compound	method	result
Mg(0001) on hexagonal Co(10-10), coincidence cell 4	r2SCAN+rVV10	work of interfacial separation 2.58 J/m2; shortest interatomic distance across the interface 2.50 Å; Φ(Mg) − Φ(Co) -1.02 eV
ferroelectric orthorhombic HfO2(110) on Rb2SnCl6(110), coincidence cell 2	r2SCAN+rVV10	work of interfacial separation 0.415 J/m2; shortest interatomic distance across the interface 2.78 Å; interface dipole Δ 0.0935 eV